Calculated properties

Sc3MgN (P1, no. 1), neutral Sc vacancy (V(Sc)) (site 1 of 6), 30-atom cell by PBEsol -> DOS within ~0.4 eV of E_F 0.996 states/eV per atom